Formula; Symmetry; System; Theory; Remark; Result
antimony selenoiodide; P63mc, no. 186; -; r²SCAN+D4; -; hole mass (harmonic mean over directions) 0.887 m_e
FeNiAl2; P4/mmm; -; EAM (force field); -; volume 13.3 Å³ per atom
B1 scandium phosphide; -; -; BLYP; -; bulk modulus 87 GPa
INiO6Rb; P312, no. 149; at a pressure of 6 GPa; revTPSS; -; mean electron mass 2.64 electron masses
GaBN2; P-4m2; -1% uniaxial strain along [110]; DFT (PBEsol); doubtful: the result may have an error that comes from the set-up or the analysis; mean electron mass 0.46 electron masses
Na2Y2SbCl5; I4/mmm; at 1 GPa; evGW@r²SCAN; -; theoretical band gap 1.15 eV
Al4CdSb4Se; R3m, no. 160; +2.4% [11-20] uniaxial strain, lateral dimensions fixed; DFT (r2SCAN); -; theoretical band gap 1.09 eV
LaMg5Sr4; P4/mmm, no. 123; -; hybrid DFT (HSE06); -; theoretical band gap 0.00 eV
Cl6SiZn; R-3, no. 148; -; DFT (r2SCAN); -; theoretical smallest direct gap 2.930 eV
AgHfZr; P4/nmm, no. 129; -; DFT (PBEsol); -; "density of states within about 0.4 eV of the Fermi level 0.684 states/eV per atom; energy relative to the P4/mmm order 0.169 meV/atom"
Ce2CN2O2; P-3m1; on the lattice of Yb2CN2O2; hybrid DFT (HSE06); -; largest spin moment on one atom 0.917 μB
Br5Cs2Ir; P4/mmm, no. 123; -; MACE-MPA-0 (machine-learned potential); -; lowest optical phonon at the zone centre (negative if imaginary) -29.58 cm⁻¹